HfNi4As4 (C2/m)
functional: r²SCAN+rVV10
mean atomic volume: 16.3 Å3/atom

trigonal La₄O₅ (P3̄m1)
functional: DFT (r2SCAN)
mean atomic volume: 18.6 Å3/atom

Cr2NbO6 (Pbcn)
functional: r²SCAN+U
mean atomic volume: 10.2 Å3/atom

rhombohedral Cu₂HfO₃ (R3c)
functional: DFT (r2SCAN)
mean atomic volume: 13.4 Å3/atom